Computed values

CdMnS2 [Cm], -0.5% biaxial strain in the (100) plane / HSE06 / calculated band gap 2.72 eV; vs experiment: unstrained Mn0.5Cd0.5S (alloy): optical gap = 2.24 eV (powder, direct-gap plot, (αhν)^2, diffuse reflectance Tauc plot)
C$_{3}$MoTaTi [P3m1], P = 12 GPa / PBEsol / volume 10.0 Å³/atom
IrAgCu2 [P2/m] / r²SCAN / density of states within about 0.2 eV of the Fermi level 0.679 states/eV per atom / mean Fermi velocity 4.043 10⁵ m/s
CoPtRhV [Pmmm] / PBEsol / density of states within about 0.2 eV of the Fermi level 0.815 states/eV per atom / mean Fermi velocity 2.812 10⁵ m/s / largest spin moment on one atom 0.862 μB / magnetocrystalline anisotropy (positive for an easy axis) -0.235 meV/atom / magnetocrystalline anisotropy per volume (positive for an easy axis) -2.942 MJ/m³ / orbital moment of the most magnetic element 0.012 μB
LaLu$_{2}$O$_{7}$Ta [Cmcm] / SevenNet-0+D3(BJ) (machine-learned potential) (remark: without LO-TO splitting) / top optical phonon 815 cm-1
CrCs$_{4}$S$_{4}$ [I-42m] / MACE-MPA-0+D3(BJ) (machine-learned potential) (remark: without LO-TO splitting) / top optical phonon 406 cm-1
CuNi$_{3}$Ru$_{4}$ [P2/m] / HSE06 / calculated band gap 0.00 eV
MoNbRu$_{3}$V [P4mm] / MACE-MPA-0 (machine-learned potential) / lowest optical phonon at the zone centre (negative if imaginary) 61.43 cm⁻¹
Se [C2/c], P = 8 GPa / rev-vdW-DF2 / lattice constant a 12.78 Å / lattice constant b 10.68 Å / lattice constant c 7.407 Å / density 6.012 g/cm³ / mean distance to the nearest neighbour 2.418 Å / shortest distance from Se to its first shell of neighbours 2.359 Å; vs experiment: Se (P3121) at ambient pressure: density = 4.82 g/cm³ (298 K)
Ba$_{2}$BiO$_{6}$Sb [Cm] / HSE06 / calculated smallest direct gap 1.624 eV / median energy of the optical transitions 7.150 eV
C$_{2}$CrMo$_{2}$N$_{2}$Nb [P-3m1] / MACE-MPA-0 (machine-learned potential) / elastic constant C44 128.7 GPa / Poisson's ratio (Hill average) 0.321 / longitudinal speed of sound in a polycrystal 8.550 km/s / transverse speed of sound in a polycrystal 4.391 km/s / elastic Debye temperature 678.6 K
Mg2STe [P1] / r²SCAN / energy of formation -1.31 eV/atom